WCoFe6 (Fmmm) was studied in OFR2, where its N(E) within ~0.2 eV of E_F equals 1.304 states/eV per atom, its spin polarization ratio near the Fermi energy equals 11.50 % and its largest single-site spin moment (m_max) equals 1.244 μB. Within r2SCAN, the zirconium tantalum nitride ZrTaN2 (#51) is found to have a N(E) within ~0.2 eV of E_F of 0.398 states/eV per atom. Within vdW-DF-cx, cubic tin monotelluride (uniaxial [111] strain of +1%) is found to have a reflectance at 589 nm of 72.71 %, a refractive index at 589 nm of 3.281, an extinction coefficient at 589 nm of 5.456, a refractive index at 193 nm of 1.510 and an extinction coefficient at 193 nm of 2.076. As measured, unstrained SnTe (Fm-3m) has a refractive index of 6.5 (at 1000 nm, 298 K). Bi2InMgPd8Mn4 (#12) was studied in HISS, where its net spin moment equals 1.19 μB per atom. the Mo-Ni compound Mo8Ni (#139) was studied in r2SCAN, where its N(E) within ~0.2 eV of E_F equals 0.979 states/eV per atom. Ru3Ir2Si5 (C2/m) was studied in r2SCAN, where its N(E) within ~0.2 eV of E_F equals 0.152 states/eV per atom. Within HSE06, the barium thallium niobium oxide Ba2TlNbO6 (#148) (uniaxial [0001] strain of +0.8%) is found to have a calculated E_g^dir of 3.938 eV, a strain energy per atom of 0.496 meV atom⁻¹ and a longitudinal stress in uniaxial tension (+) or compression (−) of 1.335 GPa. Within B3PW91, the barium copper silver antimonide Ba2CuAgSb2 (#187) (uniaxial [11-20] strain of +2%) is found to have a calculated E_g^dir of 1.286 eV. Within PBEsol, the Ru-Ni-Cu-Al compound Ru2NiCuAl2 (#99) (uniaxial [100] strain of -1%) is found to have a volume of 12.5 Å³ per atom. TaW3Mo4Ru4Pt4 (Immm) (-1.5% biaxial strain in the (001) plane) was studied in PET-OMat-S (machine-learned potential), where its strain energy per atom equals 10.25 meV atom⁻¹ and its ⟨σ_∥⟩ (tension positive) equals -7.356 GPa. C10H8BrP3O2 (#11) was studied in TASK, where its hole effective mass m_h* harmonically averaged over directions equals 4.418 mₑ. Within r²SCAN+D3(BJ), C8H7SbS2 (#4) is found to have a density of 2.003 g/cm3, a mean nearest-neighbour (NN) spacing of 1.252 Å, a unit-cell edge length a of 4.449 Å, a b-axis length of 8.569 Å, a unit-cell edge length c of 12.74 Å and a β angle of the conventional unit cell of 99.24 degrees. LiRbSiF6 (#149) was studied in BLYP, where its volume equals 15.7 Å³ per atom. Within vdW-DF2, LiMoPO (Pmma) (+2.4% biaxial strain in the (100) plane, other dimensions held) is found to have a N(E) within ~0.2 eV of E_F of 0.663 states/eV per atom. carborundum (#156) (uniaxial [1-100] strain of -2%) was studied in r2SCAN, where its hole effective mass m_h* harmonically averaged over directions equals 0.603 mₑ, its median of the energy distribution of optical transitions equals 8.089 eV, its strain energy per atom equals 6.624 meV atom⁻¹ and its longitudinal stress in uniaxial tension (+) or compression (−) equals -10.23 GPa. In experiments on unstrained SiC (phase not stated), the hole mass is 1 m_e (mean value). Within PBEsol, the yttrium iron carbide Y2FeC2 (#12) (AFM, alternating (100) planes) is found to have a net spin moment of 0.00 μB per atom. the calcium cobalt aluminum oxide Ca2CoAlO6 (#12) (at the lattice parameters of Ca2IrAlO6) was studied in HSE06 (remark: doubtful: the run may have ended in a false, metastable or unconverged electronic or spin state), where its largest single-site spin moment (m_max) equals 1.038 μB. Within HSE06, Rb2TeCl4Br2 (#139) (uniaxial [110] strain of +0.8%) is found to have a unit-cell edge length a of 7.537 Å, a unit-cell edge length c of 10.65 Å, a density of 3.295 g/cm3, a mean nearest-neighbour (NN) spacing of 2.843 Å, a shortest bond length from Te to its first coordination sphere of 2.532 Å and a longest center-to-vertex distance in the Te coordination polyhedron of 2.697 Å. the cobalt gallium germanide CoGaGe (#129) (ε_biax = +1.2% in the (001) plane) was studied in rSCAN, where its net spin moment equals 0.22 μB per atom. Mg3Pd4Al (I4/mmm) was studied in HSE06, where its calculated VBM–CBM gap equals 0.00 eV. YS2 (C2/m) was studied in HSE06, where its volume equals 22.8 Å³ per atom. Within PBEsol, Y6O3N2 (#12) (at the lattice parameters of Sc6O3N2) is found to have a N(E) within ~0.4 eV of E_F of 0.310 states/eV per atom. As2S2Te (#160) was studied in HSE06+D3(BJ), where its calculated VBM–CBM gap equals 1.17 eV. the magnesium lead sulfide Mg2PbS3 (#164) was studied in r2SCAN, where its hole effective mass m_h* harmonically averaged over directions equals 0.422 mₑ. 2H-BaNiO3 (P63/mmc) was studied in HSE06, where its unit-cell edge length a equals 5.645 Å, its unit-cell edge length c equals 4.775 Å, its density equals 6.150 g/cm3 and its mean nearest-neighbour (NN) spacing equals 2.050 Å. Measurements on BaNiO3 (P63/mmc) find a = 5.631, c = 4.808 Å (hexagonal). PdAu6Sn (I4/mmm) was studied in PET-OMat-S (machine-learned potential), where its formation energy from the elements equals -0.12 eV/atom. Within MS0, CdPbMg2O4 (Pmm2) (remark: doubtful: it includes the strain energy of another functional's geometry) is found to have a formation energy from the elements of -1.64 eV/atom. Within HSE06, A15 AuV3 (#223) (uniaxial [001] strain of -0.5%) is found to have a N(E) within ~0.2 eV of E_F of 0.590 states/eV per atom. AlGa3PSb3 (#160) (ε_biax = -0.5% in the (0001) plane) was studied in LDA, where its N(E) within ~0.2 eV of E_F equals 0.043 states/eV per atom. Within PBEsol, the Fe-Pd-Au compound Fe2Pd3Au (#123) (AFM, alternating (110) planes) is found to have a calculated VBM–CBM gap of 0.00 eV. the Ru-Rh-Ni-Al compound Ru2RhNiAl4 (#99) was studied in MACE-MPA-0 (machine-learned potential), where its single-crystal elastic constant C44 equals 109.6 GPa, its Poisson's ratio (Voigt–Reuss–Hill average) equals 0.255, its polycrystalline P-wave velocity equals 6.694 km/s, its transverse acoustic velocity v_T in polycrystalline form equals 3.839 km/s and its θ_D from elastic constants equals 536.9 K. the manganese cobalt germanide MnCoGe (#107) was studied in PBEsol, where its volume equals 11.6 Å³ per atom.